{"compound": "Cu3AgCd2Si2Te8", "space_group": "C2, No. 5", "method": "r²SCAN", "hole mass (harmonic mean over directions) [m_e]": 0.198, "energy of mixing from Cu2CdSiTe4 and Ag2CdSiTe4 in the I-42m structure [meV/atom]": 3.249}
{"compound": "Sn4PtS3Se7", "space_group": "Cm, No. 8", "system": "nanosheet, 1-layer", "method": "rVV10", "hole mass (harmonic mean over directions) [m_e]": 0.537}
{"compound": "HgNO3I", "space_group": "Pnma, No. 62", "method": "DFT-LDA", "remark": "doubtful", "hole mass (harmonic mean over directions) [m_e]": 6.075}
{"compound": "Hf3TiS4Se4", "space_group": "Cm", "system": "sheet, 2 layers", "method": "r2SCAN+rVV10", "hole mass (harmonic mean over directions) [m_e]": 0.198}
{"compound": "Al2ZrO5", "space_group": "Cmcm, No. 63", "method": "HSE", "hole mass (harmonic mean over directions) [m_e]": 1.094}
{"compound": "HfSSe", "space_group": "C2/m, No. 12", "system": "nanosheet, number of layers: 2", "method": "r2SCAN+D3(BJ)", "hole mass (harmonic mean over directions) [m_e]": 0.213}
{"compound": "ordered ZrS1.5Se0.5", "space_group": "Pmn21, No. 31", "method": "r2SCAN+D3(BJ)", "hole mass (harmonic mean over directions) [m_e]": 0.391}
{"compound": "chalcopyrite CdGeAs2", "method": "LMBJ", "hole mass (harmonic mean over directions) [m_e]": 0.106, "experimental value": "hole mass 0.3 m_e (chalcopyrite, 300 K)"}
{"compound": "Li5CuO4", "space_group": "P-1", "method": "GGA-PBEsol", "hole mass (harmonic mean over directions) [m_e]": 2.353, "shear modulus (Hill average) [GPa]": 42.85, "Young's modulus (Hill average) [GPa]": 108.9, "Poisson's ratio (Hill average)": 0.271, "longitudinal speed of sound in a polycrystal [km/s]": 6.673}
{"compound": "Li9Sb2As", "space_group": "Immm", "method": "mBJ", "hole mass (harmonic mean over directions) [m_e]": 0.373}
{"compound": "RbLiPdF6", "space_group": "P312", "method": "WC", "remark": "doubtful", "hole mass (harmonic mean over directions) [m_e]": 6.055}
{"compound": "HfS2", "space_group": "R-3m", "method": "rVV10", "hole mass (harmonic mean over directions) [m_e]": 0.752}
{"compound": "Cs2SrSn2Se4", "space_group": "C2/m, No. 12", "method": "PBEsol+D3(BJ)", "remark": "doubtful", "hole mass (harmonic mean over directions) [m_e]": 0.581}
{"compound": "Fr3CsH4O4", "space_group": "P1, No. 1", "method": "r²SCAN", "remark": "doubtful", "hole mass (harmonic mean over directions) [m_e]": 2.312}
{"compound": "ordered Ga0.5Al0.5Sb", "space_group": "I-42d, No. 122", "method": "r²SCAN", "hole mass (harmonic mean over directions) [m_e]": 0.139}
{"compound": "In3Al2P3Sb2", "space_group": "Cm, No. 8", "method": "PBEsol+D3(BJ)", "remark": "doubtful", "hole mass (harmonic mean over directions) [m_e]": 0.122}